{"formula": "interstitial fluorine impurity at the [1-10]-axis Σ9 (221) symmetric tilt boundary in NiAl (CsCl prototype)", "case": "with 1.35 solute atoms per square nanometre", "xc": "RPBE", "remark": "not checked against measurements; a lower structure may exist", "segregation energy from the same sort of site in bulk NiAl (negative if bound) (most stable site) [eV]": -2.11}